DFT results

At the r2SCAN level, ullmannite-type IrSbSe [P213] (remark: without LO-TO splitting) shows a highest-frequency Γ mode without LO–TO splitting of 239 cm⁻¹.

At the HSE06 level, tetragonal LaMg2Cu2 [I4/mmm, tetragonal] (remark: without LO-TO splitting) shows a highest-frequency Γ mode without LO–TO splitting of 285 cm⁻¹.